Calculated properties

At the the study of adsorption in HSE06 (starting from r²SCAN's structures) level, the (100) surface of spinel CoCr2O4 [Fd-3m] shows a ΔE_ads(H2O) at the HSE06 level of -1.62 eV.